Computed values

Within r²SCAN, FeAl (space group P4/mmm) is found to have a μ_0M_s of 0.00 T, a magnitude of the spin polarization at the Fermi level of 0.00 % and an energy gain of the FM state over the most stable alternative spin configuration of -180 meV per magnetic atom.